formula	system	method	site-projected magnetic moment of the Cl (atomic spheres) at 9.63 fs [Bohr magnetons]	site-projected magnetic moment of the Cl (atomic spheres) at 21.14 fs [Bohr magnetons]	site-projected magnetic moment of the Cl (atomic spheres) at 35.3 fs [Bohr magnetons]	site-projected magnetic moment of the Cl (atomic spheres) at 50.11 fs [Bohr magnetons]	site-projected magnetic moment of the Cl (atomic spheres) at 72.48 fs [Bohr magnetons]	site-projected magnetic moment of the Cl (atomic spheres) at 104.28 fs [Bohr magnetons]
bare buckled-dimer Si(100)-p(2×2) + Cl (13.5 nm⁻²)	recoil ejection of Cl from the surface, kick along the outward normal to the Cl atom, which has 1 Cl-Si bond to the surface and is outermost, 1.18 nm² cell at 0 K, one trajectory after a recoil of 5.748 eV	r2SCAN molecular dynamics	0.00	0.00	0.00	0.00	0.47	0.54